Calculated properties

formula, system, functional, remark, 0 K thermochemical threshold energy [eV]
dissociative electron attachment to gas-phase WOF yielding F⁻ and WO, -, PBE0-D3(BJ)//ωB97X-D3(BJ), not checked against measurements; a ground state's spin is unsure, 2.76
gas-phase electron-impact dissociative ionization MgBr(OH) + e⁻ → OH⁺ + MgBr + 2e⁻, -, ωB97M-V//ωB97X-D3(BJ), not checked against measurements, 17.62
SiH2⁻ + C2H4⁺ ion-pair channel of gas-phase SiH2(C2H4) under electron impact, -, r2SCAN-D4//ωB97X-D3(BJ), not checked against measurements, 10.99
gas-phase dissociative ionization e⁻ + Cu(acac)(PF3) → Cu(acac)⁺ + PF3 + 2 e⁻, acac: acetylacetonato, r2SCAN-D4//ωB97X-D3(BJ), not checked against measurements; the double hybrid and the other functionals disagree, 9.08
gas-phase dissociative ionization e⁻ + nPrCHO → CH2CHO + C2H5⁺ + 2 e⁻, parent molecule: butanal, r2SCAN-D4//ωB97X-D3(BJ), -, 11.34
gas-phase dissociative ionization e⁻ + Si(OH)(OEt)3 → Si(OEt)3⁺ + OH + 2 e⁻, -, r2SCAN-D4//ωB97X-D3(BJ), not checked against measurements, 11.53
the gas-phase dissociative electron attachment e⁻ + SiH(NHMe) → Si(NHMe)⁻ + H, -, B2GP-PLYP-D3(BJ)//ωB97X-D3(BJ), not checked against measurements; a ground state's spin is unsure, 3.15
gas-phase electron-impact dissociative ionization e + SnCl2(AsH3) → SnCl2⁺ + AsH3 + 2e, -, B2GP-PLYP-D3(BJ)//ωB97X-D3(BJ), not checked against measurements, 10.39